DFT results

Task: estimate the HSE06 result for tetragonal Pt-Ni-Cu-Ru compound Pt<sub>2</sub>Ni<sub>2</sub>CuRu<sub>3</sub> in I4mm, no. 107.
Answer: electronic DOS in a window of about ±0.2 eV centered on the Fermi energy 0.891 states/eV per atom

Q: What does r2SCAN give for Zr3TiCo4Ge4 in Pm (+2.4% uniaxial strain along [100], other dimensions held)?
A: The electronic DOS in a window of about ±0.4 eV centered on the Fermi energy is 0.682 states/eV per atom, the E<sub>strain</sub> is 6.512 meV atom⁻¹ and the uniaxial stress (tension positive) is 5.874 GPa.

Q: What does r2SCAN give for tetragonal Hf-V-Ru-Ni compound HfVRuNi in P4mm, no. 99 (in the unit cell of HfTiRuNi)?
A: The electronic DOS in a window of about ±0.2 eV centered on the Fermi energy is 0.787 states/eV per atom, the Fermi velocity averaged over the Fermi surface is 2.674 10⁵ m/s, the spin polarization ratio near the Fermi energy is 9.51 % and the largest local spin magnetic moment μ<sub>spin</sub> is 1.544 Bohr magnetons.

Task: estimate the r2SCAN result for rhombohedral bismuth tin arsenide Bi<sub>2</sub>Sn<sub>3</sub>As<sub>6</sub> in R3m, no. 160.
Answer: cell length a 4.131 angstrom, lattice parameter c 56.84 angstrom, mass per unit volume 7.256 g/cm3 and average nearest-neighbour interatomic distance 2.794 angstrom

Task: estimate the PET-MAD-S 1.6 (machine-learned potential) result for orthorhombic Zn<sub>4</sub>SSe<sub>2</sub>Te in Pmm2, no. 25 (remark: without LO-TO splitting).
Answer: highest-frequency Γ mode without LO–TO splitting 297 cm^-1

Task: estimate the rSCAN result for cubic potassium zirconium tantalum carbide K<sub>2</sub>ZrTaC<sub>6</sub> in Fm-3m, no. 225 (remark: doubtful).
Answer: electronic DOS in a window of about ±0.2 eV centered on the Fermi energy 0.612 states/eV per atom

Task: estimate the MACE-MPA-0 (machine-learned potential) result for hexagonal cobalt nickel indium antimonide CoNi<sub>2</sub>InSb in P-6m2, no. 187.
Answer: ΔE<sub>f</sub> -0.08 eV per atom

Task: estimate the r2SCAN result for tetragonal strontium manganese nickel arsenide SrMnNiAs<sub>2</sub> in I-4m2, no. 119.
Answer: net spin moment 0.61 μ_B/atom